Computed values

Task: estimate the DFT-r2SCAN result for Na4Cd3V3O12Cl (space group P-43n).
Answer: bulk modulus K 37 GPa

Q: What does DFT-r2SCAN give for MgSb2O6 (space group P42/mnm)?
A: The modulus of rigidity (G) is 107 GPa and the Young's modulus E is 270 GPa.

Task: estimate the DFT-r2SCAN result for monoclinic Nb2AlGdO6 (space group C2, monoclinic) (remark: the magnetic order is undecided).
Answer: largest local moment 6.86 μB, μ_0M_s 0.66 T and energy of the lowest non-ferromagnetic order relative to the ferromagnetic state 0.0 meV per magnetic atom

Q: What does DFT-r2SCAN give for orthorhombic Ti5La2O13 (space group Pba2, orthorhombic)?
A: The crystal density is 5.25 g/cm³ and the cohesive energy is 6.81 eV per atom.

Task: estimate the r2SCAN+rVV10 result for cubic scandium antimonide (ScSb) (space group F-43m, cubic).
Answer: magnetic moment per atom 0.0 Bohr magnetons per atom

Task: estimate the DFT-PBEsol result for hexagonal Re2WN (space group P-6m2, hexagonal).
Answer: crystal density 19.14 g/cm³, energy relative to competing phases 50 meV/atom and Fermi-level density of states 0.39 per eV per atom

Task: estimate the DFT-r2SCAN result for cubic Al8Ir16HfSc7 (space group Fm-3m, cubic).
Answer: bulk modulus K 216 GPa

Q: What does r2SCAN+U give for Na5Mn2GaF12 (space group P-1)?
A: The modulus of rigidity (G) is 27 GPa and the Young's modulus E is 68 GPa.

Q: What does DFT-r2SCAN give for β-tungsten monoboride (space group Cmcm, orthorhombic)?
A: The crystal density is 15.62 g/cm³, the energy relative to competing phases is 15 meV/atom, the cohesive energy is 7.44 eV per atom and the Fermi-level density of states is 0.38 per eV per atom.
Experiment gives it a density of 15.73 g/cm³ (orthorhombic high-temperature form). Experiment gives WB (tetragonal, I41/amd) a cohesive energy of 7.73 eV per atom (atomization energy from thermochemical data at 298 K).

Task: estimate the PET-MAD, anharmonic (SCPH), on a structure that the potential relaxed and DFT didn't result for KNbWO6 (space group F-43m) (temperature: 600).
Answer: minimum static SCPH frequency in the supercell at 600 K with a machine-learning interatomic potential 23 cm^-1, lowest static phonon frequency among unit-cell-doubling modes at 600 K from SCPH using a machine-learning interatomic potential 23 cm^-1, static-limit frequency of the softest q = 0 optical phonon at 600 K from SCPH with a machine-learned force field 72 cm^-1, static-limit frequency of the softest q = 0 optical phonon (if polar) at 600 K from SCPH with a machine-learned force field 72 cm^-1, anharmonicity score σ^A with quantum zero-point fluctuations at 600 K from SCPH using an MLIP 0.61 and MLIP-based SCPH volume V at T = 600 K 13.41 Å^3/atom

Task: estimate the DFT-r2SCAN result for cubic ordered Sn0.5Ge0.125Si0.375 (space group P-43m, cubic).
Answer: magnetic moment per atom 0.0 Bohr magnetons per atom

Task: estimate the Kwant, on bands from HSE06 with spin-orbit coupling result for chalcopyrite-type BeSiP2.
Answer: tunnel diode peak current density JP -5.4 log₁₀ of A/cm², zero-bias tunneling resistance 3.3 log₁₀ of Ω cm² and tunneling current density at 0.3 V reverse bias -1.8 log₁₀ of A/cm²

Task: estimate the DFT-r2SCAN result for the (20-3) surface plane of monoclinic Mn10Co3N13 (space group C2/m, monoclinic).
Answer: surface energy per unit area 1.3 J/m^2

Q: What does r2SCANh give for monoclinic W4Zn4Na2SiO16F6 (space group C2/m, monoclinic)?
A: The magnetic moment per atom is 0.0 Bohr magnetons per atom.

Task: estimate the DFT-r2SCAN result for rhombohedral CdCa3O4 (space group R-3m, rhombohedral).
Answer: E_form -2.7 eV per atom

Task: estimate the DFT-r2SCAN result for Ca2Y3Zn2N5 (space group I4/mmm).
Answer: width of the hyperbolic energy window 0.34 eV, chroma C* 6, CIE L* 54, CIE a* 0.00, colour coordinate b* -6 and plasma energy (minimum over polarisation directions) 0.84 eV